Computed values

methylated a-SiO₂ (SiOCH model) with 2.8 Si-CH₃ and 1.4 OH per nm², full inhibitor layer of acetic acid (bound by AcOH + OH* → C2H3O2* + H2O), in-plane cell area 1.45 nm², areal density of 0.7 molecules/nm² | r²SCAN+rVV10 (remark: another form might fill its gaps; one patch of a glass that a learned potential made; the slab may have a lower form) | mean length of the O-Si bonds to the surface 1.66 Å | mean Bader charge of a molecule's largest adsorbed fragment -0.84 e | change in the cell's dipole moment from the uninhibited surface (positive if its positive end points outward) 0.31 e Å
bare Ir(111), ordered monolayer of the phosphonic acid C12H27O3P (R-PO(OH)2 → RPO3H* + ½ H2, R = dodecyl), 3.93 molecules per nm², 1 per cell | optB88-vdW on rev-vdW-DF2 geometries (remark: not checked against measurements; a thicker slab probably binds a little more strongly) | reaction energy per molecule (from the uncoated surface and the gas, negative if favourable) -2.74 eV
Si₃N₄/Al₀.₂₅Ga₀.₇₅N structure with polar interfaces, N atom (bonded to 3 Si at 1.69 to 1.83 Å; 2.6 Å from the defect's centre; 5.1 Å into the amorphous Si3N4 from the interface at the metal face (0001) of Al0.25Ga0.75N) at an N dangling bond (backed by two Si) (charge 0; spin moment 1 μB; 3.3 Å into the amorphous Si3N4 from the interface at the metal face (0001) of Al0.25Ga0.75N) in a stack | HSE06 ΔSCF (remark: atoms' shifts narrowly missed their lab check; one small model of the interface; the mean of any spin-split line; includes this model's interface dipole) | core-level N 1s binding-energy shift (relative to the mean line inside the Al0.25Ga0.75N without the defect) 0.11 eV
WOF₄ + Si₂H₆ → WH(O)F₃ + SiH₃SiH₂F (gas-phase ligand exchange) | PBE0-D3(BJ)//ωB97X-D3(BJ) (ωB97X-V for some structures) (remark: not checked against measurements) | activation enthalpy at 298 K (from separated reactants, singlet path) 78.5 kJ/mol
adsorbed HBr on 4H-SiC(0001):OH with every surface Si site bearing one OH, associative (non-dissociative) adsorption at 1.02 nm⁻² | r²SCAN+rVV10 (remark: an idealized termination) | deformation energy of the surface 0.05 eV | deformation energy of the adsorbate 0.02 eV | interaction energy of the deformed adsorbate and surface -0.38 eV | nonlocal dispersion term of the adsorption energy -0.12 eV | zero-point energy change on adsorption 0.05 eV | highest harmonic wavenumber of the adsorbate 2225 cm-1
beta-Si₃N₄ (space group P6₃/m), carbon–hafnium defect pair (C(Si)–Hf(Si)), charge state -2, C1 symmetry | r2SCAN | bond length C-N (the shortest at the defect) 1.309 Å | net spin moment 0 μB
a free-standing (110) film of 6 cation layers cut from tetragonal (P42/nmc) Hf0.5Zr0.5O2, indexed on a 3.6 × 3.6 × 5.2 Å cell, Hf and Zr in alternate planes, with 1 × (O replaced by NH) on each face per 26 Å² cell | r²SCAN on r²SCAN+rVV10 geometries (remark: not checked against measurements) | energy of the crystal that it was cut from relative to the bulk monoclinic (P21/c) phase 114.1 meV per cation
HCl-covered rutile TiO₂(110) (2.6 HCl/nm², initially bare), simulation cell with a 1.15 nm² cross-section parallel to the surface | r²SCAN+rVV10 (remark: from a provisional projection; sensitive to the slab's thickness) | mean ICOHP of the intact back bonds to O before the modification (surface Ti bonded to 1 Cl of the added atoms) -4.71 eV | mean ICOHP of the intact back bonds to O after the modification (surface Ti bonded to 1 Cl of the added atoms) -3.90 eV
Ge-doped polar orthorhombic (Pca2_1) ZrO₂ with Ge on 3.12% of the cation sites and uncompensated vacancies on 1.56% of the O sites, zero stress, one Zr₃₁GeO₆₃ SQS supercell, coherent switching, oxygen moving across the cation planes, Pbcm pathway | r²SCAN+rVV10 (remark: not checked against measurements) | switching barrier 125.7 meV per formula unit | energy of the reversed state relative to the start, with the dopants left in place 0.0 meV per formula unit | spontaneous polarization (half the charge switched along c) 68.4 μC/cm²
gas-phase dissociative ionization e⁻ + HfCpH → HfH⁺ + Cp + 2 e⁻ | ωB97M-V//ωB97X-D3(BJ) (remark: not checked against measurements; a ground state's spin is unsure; spin-contaminated; a structure keeps a stray imaginary mode) | thermochemical threshold energy at 0 K 11.31 eV
(0001) face of ruthenium with 25% of its hcp hollows filled by oxygen in a 2×2 superstructure, C atom (bonded to H, 2 C and Ru; C-C 1.42 to 1.51 Å, C-Ru 2.21 Å; one of 3 alike) of intact adsorbed (benzene)(1,3-cyclohexadiene)ruthenium, coverage = 0.99/nm2 | r²SCAN on r²SCAN+rVV10 geometries | Bader charge of C (ground state) -0.05 e | range of the initial-state C 1s shifts over the like atoms (highest less lowest) 0.40 eV
SiCl₄ on clean Ge(100)-p(2×2) with buckled dimers, associative (non-dissociative) adsorption at 0.78 nm⁻² | rev-vdW-DF2//r²SCAN+rVV10 (remark: the same calculation in r2SCAN+rVV10 missed its lab check; at best metastable, as a reacted form is lower in r2SCAN+rVV10) | adsorption energy (negative if bound) -0.39 eV
Si–C bond oxidation by H₂SO₅ in aqueous solution for the SiF₃-CH₃ cluster model of low-k organosilicate glass, multi-step oxidation pathway, 3 extra explicit waters, 1 mol L⁻¹ pre-associated etchant | ωB97M-V/C-PCM//B3LYP-D4 (remark: this method missed its lab check; probably too high, as this functional overestimates saddles with a long O-O bond) | Gibbs energy of the second transition state relative to the separated reactants (C-O forms, Si-C breaks, O-O breaks and H transfer, 25 °C) 180.5 kJ/mol
HfO₂/SiO₂/Si(001), Si atom (bonded to 3 Si at 2.39 to 2.44 Å; 0.0 Å from the defect's centre; 0.2 Å into the Si from the Si/SiO2 interface at the channel's upper face) at a Si dangling bond (backed by three Si) (charge -1; 0.2 Å into the Si from the Si/SiO2 interface at the channel's upper face) in a stack | HSE06 ΔSCF (remark: atoms' shifts narrowly missed their lab check; one small model of the interface; the frozen core made Si's shifts 12% too large in test molecules) | core-level Si 2p binding-energy shift (relative to the mean line inside the Si without the defect) -1.24 eV
a-ZrO₂, one Ne atom, guest in the most stable position of one cell, its centre 2.32 Å from the nearest atom of the empty glass, nearest guest–host pair Ne–O at 2.48 Å | rev-vdW-DF2 on r²SCAN+rVV10 geometries (remark: not checked against measurements; a learned potential made the glass) | solution energy (from the free gas, negative if bound) 0.41 eV
first intermediate in the aqueous cleavage of the Si-N bond of Si(CH3)(NH2)2-NHSiH3 (a cluster model of SiCN) by HF with H3O⁺, 3 further explicit waters, etchant at 1 mol/L, its parts already together, associative path; at this point: adduct | ωB97M-V/SMD//B3LYP-D4 | Si-N Wiberg bond order (bond to the leaving group) 0.84 | intrinsic atomic orbital charge on the central Si 1.72 e | intrinsic atomic orbital charge on the leaving N -1.16 e | Si-F Wiberg bond order (new bond) 0.45